Calculated properties

compound & space group & system & theory & volume [Å³/atom] \\
\hline
Sr2PtO2S2 & Imm2 & - & PET-OMat-S (machine-learned potential) & 19.2 \\
Sr2HfNbO6 & P4/mmm & at 9 GPa & PBEsol & 12.8 \\
ordered Mg$_{0.25}$Cd$_{0.25}$Zn$_{0.5}$O & Amm2, no. 38 & (001) plane strained biaxially by -1.2% & PBEsol+D3 & 13.0 \\
Co$_{5}$Ni$_{2}$SiGe$_{3}$ & P$\bar{6}$m2, no. 187 & pressure: 6 GPa & PET-OMat-S (machine-learned potential) & 11.7 \\